First-principles data

| compound | space group | theory | result |
|---|---|---|---|
| Y4NiGa | P21/m | r2SCAN | quadrupole coupling size (Ga) 13.2 MHz; highest NQR line (Ga) 7.14 MHz |
| Rb4LuSbCl12 | P4/mmm | r²SCAN+rVV10 | quadrupole coupling size (Lu) 189 MHz; highest NQR line (Lu) 40.5 MHz; field gradient Vzz (Sb) -1.65 ×10²¹ V/m²; field gradient's asymmetry (Sb) 0.00; quadrupole coupling size (Sb) 21.7 MHz; highest NQR line (Sb) 6.51 MHz |
| Ca₂Mn₂Zn₁₅ | R-3m, rhombohedral | r2SCAN | quadrupole coupling size (Mn) 16.0 MHz; highest NQR line (Mn) 4.77 MHz |
| Sc₂Co₂CuZn₅ | P4/mbm, tetragonal | r2SCAN | quadrupole coupling size (Co) 28.8 MHz; highest NQR line (Co) 6.16 MHz; field gradient Vzz (Cu) 1.05 ×10²¹ V/m²; field gradient's asymmetry (Cu) 0.00; quadrupole coupling size (Cu) 5.56 MHz; highest NQR line (Cu) 2.78 MHz |
| CoMnFeS₄ | P4₁22, tetragonal | r2SCAN | quadrupole coupling size (Mn) 4.42 MHz; highest NQR line (Mn) 1.23 MHz; field gradient Vzz (Fe) -3.70 ×10²¹ V/m²; field gradient's asymmetry (Fe) 0.69 |
| CuCo₂Cl₆ | C2/c, monoclinic | r²SCAN+U+rVV10 | quadrupole coupling size (Co) 25.9 MHz; highest NQR line (Co) 5.52 MHz |
| MnPd₆Cu | Fm-3m, cubic | r2SCAN | quadrupole coupling size (Cu) 0.639 MHz; highest NQR line (Cu) 0.319 MHz |
| ScAu₄In | C2/m, monoclinic | r2SCAN | quadrupole coupling size (In) 129 MHz; highest NQR line (In) 20.1 MHz |
| La₃BeCrS₇ | P6₃, hexagonal | r2SCAN | quadrupole coupling size (Be) 0.046 MHz; highest NQR line (Be) 0.023 MHz; field gradient Vzz (Cr) -0.87 ×10²¹ V/m²; field gradient's asymmetry (Cr) 0.00; quadrupole coupling size (Cr) 3.17 MHz; highest NQR line (Cr) 1.58 MHz |
| Na₂ScSbS₄ | Imma, orthorhombic | r2SCAN | quadrupole coupling size (Sb) 28.0 MHz; highest NQR line (Sb) 8.33 MHz |
| NiV₂O₆ (nickel(II) metavanadate) | P-31m, trigonal | r²SCAN+U | quadrupole coupling size (V) 0.693 MHz; highest NQR line (V) 0.149 MHz; field gradient Vzz (O) 3.14 ×10²¹ V/m²; field gradient's asymmetry (O) 0.45; quadrupole coupling size (O) 1.94 MHz; highest NQR line (O) 0.561 MHz |
| CaPdN | P4₂/mmc, tetragonal | r2SCAN | quadrupole coupling size (N) 0.704 MHz; highest NQR line (N) 0.558 MHz |
| Ni3Zn2Al2 | R-3m | r2SCAN | quadrupole coupling size (Al) 8.79 MHz; highest NQR line (Al) 2.64 MHz |
| CaNi₂RuO₆ | R3, rhombohedral | r²SCAN+U | quadrupole coupling size (Ru) 35.6 MHz; highest NQR line (Ru) 9.61 MHz |
| GdIrCu | Imma | r2SCAN | quadrupole coupling size (Cu) 28.3 MHz; highest NQR line (Cu) 15.3 MHz |
| UHBrCl | R3m, rhombohedral | r²SCAN+rVV10 | quadrupole coupling size (Br) 25.3 MHz; highest NQR line (Br) 12.7 MHz; field gradient Vzz (Cl) -0.159 ×10²¹ V/m²; field gradient's asymmetry (Cl) 0.50; quadrupole coupling size (Cl) 0.314 MHz; highest NQR line (Cl) 0.164 MHz |
| alpha-beryllium diiodide | - | r²SCAN+rVV10 | quadrupole coupling size (I) 588 MHz; highest NQR line (I) 176 MHz |
| Rb₂MnZrSe₄ | Fddd, orthorhombic | r²SCAN+rVV10 | quadrupole coupling size (Mn) 24.9 MHz; highest NQR line (Mn) 7.44 MHz; field gradient Vzz (Zr) -4.13 ×10²¹ V/m²; field gradient's asymmetry (Zr) 0.92; quadrupole coupling size (Zr) 17.6 MHz; highest NQR line (Zr) 4.70 MHz |
| NaFe2(HPO4)(PO4) | P-1 | r²SCAN+U | quadrupole coupling size (H) 0.176 MHz; highest NQR line (H) 0.138 MHz |
| MgNbO3F | C2/m | r2SCAN | quadrupole coupling size (Nb) 38.4 MHz; highest NQR line (Nb) 6.16 MHz; field gradient Vzz (F) -5.40 ×10²¹ V/m²; field gradient's asymmetry (F) 0.38 |
| Sc₂Mg₃Al₃ | P-6m2, hexagonal | r2SCAN | quadrupole coupling size (Al) 6.97 MHz; highest NQR line (Al) 1.98 MHz |
| SrCo₂AsP | I4mm, tetragonal | r2SCAN | quadrupole coupling size (Co) 14.4 MHz; highest NQR line (Co) 3.00 MHz; field gradient Vzz (As) 1.12 ×10²¹ V/m²; field gradient's asymmetry (As) 0.00; quadrupole coupling size (As) 8.40 MHz; highest NQR line (As) 4.20 MHz |
| KTlZnCl₆ | P312, trigonal | r²SCAN+rVV10 | quadrupole coupling size (Cl) 22.1 MHz; highest NQR line (Cl) 12.4 MHz |
| Mg2Co2In | Immm | r2SCAN | quadrupole coupling size (Co) 32.5 MHz; highest NQR line (Co) 6.97 MHz; field gradient Vzz (In) 24.2 ×10²¹ V/m²; field gradient's asymmetry (In) 0.65; quadrupole coupling size (In) 452 MHz; highest NQR line (In) 72.7 MHz |